Calculations on the HfN/HfO₂(2.2 nm)/SiO₂(0.7 nm) MOS structure whose oxygen plane contains 3 C with PBEsol interface line-up with HSE06 oxide band edges yield an effective metal work function of 4.44 eV. With PBEsol interface line-up with HSE06 oxide band edges, we obtain for the NbN gate on 2.5-nm-thick HfO₂ and 0.4-nm-thick SiO₂ with a capping plane containing 3 Sc and an oxygen plane containing 2 N an effective metal work function of 4.79 eV. Calculations on the TiC–HfO₂–SiO₂ heterostructure with 1.2 nm of HfO₂, 0.4 nm of SiO₂, an oxygen plane hosting 3 C and a contact plane hosting 4 Ta with PBEsol interface lineup with HSE06 oxide band edges yield an effective metal work function of 4.43 eV. Calculations on TiN on 1.9 nm HfO2 and 0.7 nm SiO2, cap plane with 2 Zr, oxygen plane with 3 N, contact plane with 4 Mo with PBEsol interface lineup with HSE06 oxide band edges yield an effective metal work function of 4.65 eV. With PBEsol interface line-up with HSE06 oxide band edges, we obtain for the WC gate on 2.6-nm-thick HfO₂ and 0.5-nm-thick SiO₂ with a capping plane containing 1 Y and an oxygen plane containing 2 C an effective metal work function of 4.73 eV. Calculations on the SiO₂(1 nm)/HfO₂(2.2 nm)/MoC heterostructure whose capping plane includes 2 Y and whose contact plane includes 3 Ta and 1 Ti atoms with PBEsol interface line-up with HSE06 oxide band edges yield an effective metal work function of 4.37 eV.